formula & space group & system & functional & remark & defect formation energy [eV] \\
\hline
Pb$_3$Zr$_5$As & #193 & neutral Pb on the Zr site (Pb$_{Zr}$) (7-fold site), 36 atoms per supercell, pure elements as reference & r²SCAN+rVV10 & - & 3.14 \\
Pd$_8$Pt$_2$Mg & #2 & neutral Pd on the Pt site (Pd$_{Pt}$), 33 atoms per supercell, pure elements as reference & MACE-MPA-0 (machine-learned potential) & - & 0.03 \\
Ga$_3$N$_2$P & #156 & neutral Ga monovacancy (V$_{Ga}$) (next to 3 N), 24 atoms per supercell, pure elements as reference & TM & doubtful: it includes the strain energy of another functional's geometry & 4.19 \\
PtSe$_2$Br$_2$ & - & neutral Se monovacancy (V$_{Se}$) in a sheet, 20 atoms per supercell, pure elements as reference & HSE06 hybrid DFT & - & 2.29 \\
Pd3Sn & I4/mmm & neutral Sn-on-Pd antisite (site 2 of 2), 32-atom cell, Pd-rich & PET-OMAD-S (machine-learned potential) & - & 2.91 \\
Bi$_5$Sb$_7$ & #8 & neutral Sb on the Bi site (Sb$_{Bi}$) (site 1 of 3), 36-atom simulation cell, Bi-rich chemical potentials & r2SCAN meta-GGA & - & 0.06 \\
SnPb$_5$SSe$_5$ & #1 & neutral S on the Se site (S$_{Se}$) (site 3 of 5), 36 atoms per supercell, pure elements as reference & rSCAN & doubtful: it includes the strain energy of another functional's geometry & 0.04 \\
PtPd & P-6m2 & neutral Pd-on-Pt antisite, 36-atom cell, Pt-rich & r2SCAN meta-GGA & - & 0.05 \\
ScTi2Ru3 & P4/mmm & neutral Ru vacancy (next to 6 Ru and 8 Ti), 54-atom cell, from the pure elements & r²SCAN+SOC & doubtful: it includes the strain energy of another functional's geometry & 2.90 \\
SnCuAg$_2$S$_4$ & #82 & neutral Sn on the Ag site (Sn$_{Ag}$) (site 1 of 2), 32 atoms per supercell, pure elements as reference & MACE-MPA-0 (machine-learned potential) & - & -0.85 \\
NaRb$_5$O$_2$Te & #123 & neutral Te on the Na site (Te$_{Na}$), 36 atoms per supercell, pure elements as reference & r²SCAN+D3(BJ)-ATM & - & -0.49 \\
HgAcO$_6$I & #149 & neutral F in an interstitial position (F$_{i}$), 27 atoms per supercell, pure elements as reference & SevenNet-0 (machine-learned potential) & - & -1.23 \\
ordered Ru$_2$Ge$_{1.5}$Si$_{1.5}$ & #5 & neutral Si monovacancy (V$_{Si}$) (8-fold site), 40 atoms per supercell, pure elements as reference & r²SCAN+D3(BJ)-ATM & doubtful: it includes the strain energy of another functional's geometry & 3.77 \\
Cu$_4$LaAsP$_2$ & #129 & neutral Cu on the La site (Cu$_{La}$), 32 atoms per supercell, pure elements as reference & vdW-DF-C09 & doubtful: it includes the strain energy of another functional's geometry & 5.20 \\
Al$_7$Ag$_4$ & #1 & neutral Al on the Ag site (Al$_{Ag}$) (site 3 of 4), 33-atom simulation cell, Al-rich chemical potentials & DFT-LDA & doubtful: it includes the strain energy of another functional's geometry & 0.09 \\
Ti5InGa2 & I4/mcm & neutral In-on-Ti antisite (11-fold site), 32-atom cell, from the pure elements & r2SCAN meta-GGA & - & 0.47 \\
Mo4S2Se3Te3 & P1 & neutral Se vacancy (site 1 of 3), 24-atom cell, from the pure elements & HSE06 hybrid DFT & doubtful: it includes the strain energy of another functional's geometry & 3.10 \\
Mo$_3$WSTe$_7$ & #8 & neutral Te monovacancy (V$_{Te}$) (site 3 of 7), 24 atoms per supercell, pure elements as reference & DFT-LDA & doubtful: it includes the strain energy of another functional's geometry & 3.39 \\
Zn$_2$Hg$_3$Cd$_3$Se$_8$ & #35 & neutral Zn monovacancy (V$_{Zn}$) (site 1 of 2), 32 atoms per supercell, pure elements as reference & DFT-LDA & doubtful: it includes the strain energy of another functional's geometry & 3.13 \\
Fe$_8$Mo$_3$Sc & #156 & neutral Mo monovacancy (V$_{Mo}$) (next to 12 Fe, 3 Mo and 1 Sc), 36 atoms per supercell, pure elements as reference & r2SCAN meta-GGA & doubtful & 3.27 \\
Al$_3$Co$_4$Ti$_2$ & #164 & neutral Ti monovacancy (V$_{Ti}$), 36 atoms per supercell, pure elements as reference & MACE-MPA-0 (machine-learned potential) & - & 2.79 \\
Sn$_2$La$_9$Mg & #123 & neutral La interstitial (La$_{i}$), 24 atoms per supercell, pure elements as reference & HSE06 hybrid DFT & doubtful: it includes the strain energy of another functional's geometry & 1.79 \\
HgGa2S2Se2 & C2 & neutral Li interstitial, 35-atom cell, from the pure elements & GGA-PBEsol & - & -0.88 \\
Cu$_6$NiPt$_5$ & #71 & neutral Ni on the Pt site (Ni$_{Pt}$) (site 1 of 3), 36 atoms per supercell, pure elements as reference & GGA-PBEsol & - & 0.27 \\